Simulation summary

NbO4Sb (Pna2_1), -0.5% (001) biaxial strain | r2SCAN | static k value: 64
α-PbO2-type SnO2 (Pbcn) | PBEsol (remark: doubtful) | static k value: 13; vs measured: SnO2 (P42/mnm): static permittivity 9 (ceramic)
Al3As2P (Imm2) | PBEsol | static k value: 11
YLuO3 (P3m1), +1.6% uniaxial strain along [0001] | PBEsol | static k value: 20
Br2HMgRb (Pmmm) | PBEsol | static k value: 9
GaGeO7ScSi (P1), -3% (001) biaxial strain | r2SCAN | static k value: 12
magnesium hafnate (R3c) | PBE | static k value: 18
cubic ceria | PBEsol | static k value: 29; vs measured: static permittivity 26 (cubic)
lanthanum aluminate (P3m1) | PBE | static k value: 21; vs measured: LaAlO3 (phase not stated): static permittivity 24.2 (300 K, at 10 GHz)
aluminum nitride (P6_3/mmc) | PBEsol | static k value: 18; vs measured: AlN (P63mc): static permittivity 8.8 (at 10 GHz)
2H-gallium phosphide | PBE (remark: doubtful) | static k value: 13; vs measured: GaP (zincblende, F-43m): static permittivity 11.1 (300 K)
InN2Sc (P-3m1), [0001] axis strained uniaxially by -1.2% | PBE (remark: doubtful) | static k value: 46
HfZrO4 (P-4m2) | PBE | static k value: 138; vs measured: Hf0.5Zr0.5O2 (alloy, mixed orthorhombic/tetragonal): static permittivity 61 (298 K, 10 nm ALD film, oxygen-deficient (0.1 s ozone dose), 1 kHz, zero bias, small-signal capacitance)
double perovskite strontium gallium tantalate (Fm-3m), +1% (110) biaxial strain | PBEsol | static k value: 39; vs measured: unstrained Sr2GaTaO6 (complex perovskite): static permittivity 27 (at microwave frequency)
O4SiSn (Cmmm), +1% (001) biaxial strain | PBEsol | static k value: 13
Al4AsP3 (R3m), strained +6.75% in shear between [1-100] and [0001] | PBE | static k value: 11
AgAlAs2P2 (C2), 1 GPa | PBEsol (remark: doubtful) | static k value: 19
antifluorite sodium oxide, +0.8% (110) biaxial strain | PBEsol | static k value: 7; vs measured: unstrained Na2O (Fm-3m): static permittivity 15 (at 450 MHz)
antifluorite Rb2S (Fm-3m), at 3 GPa | PBE+D3(BJ) | static k value: 5
AlGaN2 (P3m1), ε = -1.5% along [1-100], all other strain components zero | PBE | static k value: 10
rocksalt barium sulfide, [001] axis strained uniaxially by +2% | PBEsol | static k value: 15; vs measured: unstrained BaS (Fm-3m): static permittivity 11.3
Mg3O4Zn (Pm-3m), -0.8% (001) biaxial strain | PBE | static k value: 13
CdCl2 (R-3m), +2% biaxial strain in the (0001) plane, other dimensions held | r²SCAN+D3(BJ)-ATM | static k value: 7
lithium niobate (C2/m) | PBEsol | static k value: 18; vs measured: LiNbO3 (R3c): static permittivity 28 (single crystal, 298 K, component along modulating field)